1. rhombohedral ordered GeZr₀.₅Ti₀.₅O₃ in R3m, Li_Ge defect (site 2 of 2), 1 in 6: DFT (r2SCAN) total magnetic moment per cell 1.001 μ_B, maximum site-projected spin moment 0.350 μ_B
2. rhombohedral Zn₆S₅Te in R3, Va_Zn⁰ defect (site 1 of 4), 24-atom cell: WC (remark: doubtful: the moment doesn't fit the electron count, so bands are partly filled on this k-mesh) total magnetic moment per cell 1.037 μ_B, maximum site-projected spin moment 0.194 μ_B
3. orthorhombic calcium orthostannate in Pbam, vanadium atom occupying a calcium lattice site, 1 in 8: PBEsol+SOC total magnetic moment per cell 2.937 μ_B, maximum site-projected spin moment 2.478 μ_B, maximum absolute m_orb over all atomic sites 0.049 μ_B
4. trigonal CsKSeF₆ in P312, Liᵢ⁰ defect, 27-atom cell: AM05 total magnetic moment per cell 1 μ_B, maximum site-projected spin moment 0.185 μ_B
5. trigonal TiSn₂PtSe₈ in P3m1, Va_Sn⁰ defect (site 2 of 2), 36-atom cell: BEEF-vdW (remark: doubtful: the moment doesn't fit the electron count, so bands are partly filled on this k-mesh) total magnetic moment per cell 1.126 μ_B, maximum site-projected spin moment 0.135 μ_B
6. triclinic Cs₂ThH₂S₄ in P1̄, Br_S defect (next to 2 Th), 1 in 16: r²SCAN+D4 (remark: doubtful) total magnetic moment per cell 0.167 μ_B, maximum site-projected spin moment 0.036 μ_B
7. rhombohedral CsAcTe₂ in R3̄m, Sb_Te defect, 12.5% Sb: DFT (r2SCAN) total magnetic moment per cell 1 μ_B, maximum site-projected spin moment 0.528 μ_B
8. UPS in P4/nmm, As substituting for S, 1 in 8: hybrid DFT (HSE06) total magnetic moment per cell 16.31 μ_B, maximum site-projected spin moment 2.043 μ_B